HSE06 (relaxed in HSE06) + transition-state theory with r²SCAN prefactors gives an O vacancy in amorphous In-Ga-Zn oxide (In:Ga:Zn = 4:1:1) (174-atom sample no. 1) (remark: a learned potential made the glass; not checked against measurements) a log10 D (cm²/s) at 100 °C, q = +2 of -20.3, a log10 D (cm²/s) at 200 °C, q = +2 of -16.1, a log10 D (cm²/s) at 300 °C, q = +2 of -13.3 and a log10 D (cm²/s) at 400 °C, q = +2 of -11.4.
HSE06 gives N substituting for O, with H added, near the a-HfO2/a-In3GaZn2O8 interface (z = 0.5 Å into amorphous In3GaZn2O8, with z = 0 at interface 1) (remark: one site in one model; the passivant doesn't stay bonded at the defect) a net spin magnetic moment in charge state +2 of 0.00 μB.
r²SCAN+rVV10 gives the etch step (*Si)2SiF2 + Br(g) → (*Si)SiBrF2 + *Si• (Br• breaking the Si-Si back bond; once the site has reacted with 1 F2) on Si(100)-(2×1), with one F on each dimer atom (1.18 nm² cell) (remark: not checked against measurements; without the halogen atom's spin-orbit coupling) a ΔE_rxn (separated reactants → product, most favourable site found) of -1.54 eV.
r²SCAN with a full core hole predicts that an O atom (neighbours Ga at 1.79 Å (which has 4 O), Zn at 1.87 Å (4 O), Zn at 1.93 Å (4 O)) in a-GaZnO (Ga:Zn = 1:2) (sample 2, generated by quenching, no defect introduced, smeared by 1 eV, energy axis anchored to the peak position measured for ZnO) (remark: such values missed their lab check; a learned potential made the glass) has a leading-edge position of the O K-edge XAS at σ_abs = 0.25 Mb of 532.33 eV, an O K-edge XAS centroid (528–548 eV) of 538.67 eV, a photon energy of the 1st of 2 absorption maxima at the oxygen K edge of 535.4 eV and an E_peak (O K-edge XAS, 2nd of 2 peaks) of 544.2 eV.
HSE06 predicts that Si_{Hf}–W_{Hf} in monoclinic hafnium(IV) oxide (total magnetic moment 0 μB for q = +2 and 1 μB for q = +1) has a transition level ε(+2/+1) measured from the VBM of 3.17 eV and a transition level ε(+2/+1) measured down from the CBM of 2.55 eV.
HSE06 ΔSCF gives an Al atom (bonded to 5 O at 1.82 to 2.02 Å; 2.9 Å from the defect's centre; 2.3 Å into the amorphous Al2O3 from the interface) at interstitial O (charge 0; 4.1 Å into the amorphous Al2O3 from the interface) in a stack of orthorhombic Hf0.5Zr0.5O2(100) on amorphous Al2O3 (remark: atoms' shifts narrowly missed their lab check; one small model of the interface; the alloy is an ordered stand-in; a lower structure may be missing; the frozen core made Al's shifts 12% off in test molecules) an Al 2p chemical shift relative to the same atom in the absence of the defect of -0.06 eV.
HSE06 gives Mo on W's site next to interstitial H in 2H-WS2 in P63/mmc (2H polytype, at the measured lattice, charge +1, Cs symmetry, local vibrational mode: the highest of 5) a harmonic wavenumber ν̃ of 1604 1/cm.
PBEsol on rescaled r²SCAN geometries predicts that a freestanding 0.63 nm thick membrane with (01-12) surface orientation, made of trigonal Pt2Al3 in P-3m1 (9-layer slab) has a density of states at the Fermi level of 0.365 states/(eV atom).
rev-vdW-DF2 predicts that the band of the scissor of CH2 bonded to two C (mixed with the bend of CH bonded to two C and Ru; 2 modes per cell) at the reacting site after the step Ru(chd)(CO)3 → Ru(chd)(CO)2* + CO (chd = 1,3-cyclohexadiene) on α-cristobalite SiO2(101) with 4.9 single silanols per nm² (1.6 nm² cell) (remark: not checked against measurements; the product may have lower forms) has an infrared band strength per cell for out-of-plane polarisation of 0.2 km/mol.
RPBE on rescaled r²SCAN geometries predicts that a free-standing 0.84 nm thick (11-20) film of Pd2Al3 in P-3m1 (4 atomic layers) (remark: not checked against measurements) has an energy ΔE above the bulk crystalline phase (T = 0 K) of 0.286 eV atom⁻¹ and an effective surface energy γ_eff at 0 K (excess energy per nominal area) of 1.18 J/m2.
one-shot HSE06 on r²SCAN+rVV10 orbitals and geometries gives an unsupported 6-cation-layer Hf0.5Zr0.5O2 (010) slab cleaved from the antipolar Pbca phase (Miller indices referred to a 10.0 × 5.2 × 5.1 Å cell, alternating Hf and Zr planes, 2 H2O adsorbed per 51 Å² cell on each surface) (remark: the same calculation in r2SCAN+rVV10 missed its lab check; the bare film is only metastable) an adsorption energy per H2O relative to the bare film (negative if favorable) of -2.003 eV.
PBEsol on HSE06 geometries gives Hf_{Zr}–La_{Zr} in m-zirconium(IV) oxide (charge 0, spin 1/2, about C1 symmetry, nucleus: La with 7 O at 2.25 to 2.45 Å, part of the defect, 2.38 Å from the atom with the most spin) (remark: a lower, rearranged state exists) a spin density integrated over the atom's Voronoi cell of 0.025 electrons.
r²SCAN-D4//ωB97X-D3(BJ) gives the gas-phase dissociative ionization e⁻ + PH(NEt2)2 → PH(NEt2)⁺ + NEt2 + 2 e⁻ (remark: not checked against measurements) a thermochemical threshold at 0 K of 9.02 eV.
HSE06 gives an O vacancy with added F near the Al2O3/4H-SiC(0001) interface (0.8 Å into a-Al2O3 from interface 1, Al2O3/4H-SiC(0001) (Si face)) (remark: one site in one model) a net spin magnetic moment in charge state 0 of 1 μB, a nearest-neighbour distance of the F atom (F–Si), q = 0 of 1.637 angstrom, an IAO charge of the F atom, charge state 0 of -0.49 e and a max. Hirshfeld spin per atom (Al, q = 0) of 0.46 μB.
DD-r²SCAN gives Mg_{Al}–N_{O} in alpha-aluminum(III) oxide in R-3c (most stable configuration of each charge state) (remark: the supercell may bias an open shell's anisotropy; not checked against measurements) a lowest eigenvalue of the elastic dipole tensor in charge state -1, with the Fermi level at the VBM (positive for lattice expansion) of 4.6 eV, a second-largest principal value of the elastic dipole tensor Pij at q = -1 with the Fermi level at the valence band edge (positive sign for expansion) of 15.6 eV and a maximum eigenvalue of the elastic dipole tensor Pij for q = -1 and EF = E_VBM (positive = expansive) of 16.4 eV.
r²SCAN+rVV10 predicts that Ce-substituted Pca2₁ HfO2, 12.5% of cation sites (biaxially strained (0%) (111) film, single Hf28Ce4O64 SQS, coherent polarization reversal, O-crossing path through Pbcm (cation planes traversed)) (remark: this method missed its lab check; real films switch at far lower fields) has an ideal coercive field from the steepest point of the switching energy profile, forward of 16.4 MV/cm and a backward-switching intrinsic Ec, from the steepest gradient of the energy–polarization path of 16.2 MV/cm.